Q: What does r²SCAN+rVV10 give for NbWMo2Se8 (P-6m2)?
A: The E_f is -0.76 eV atom⁻¹.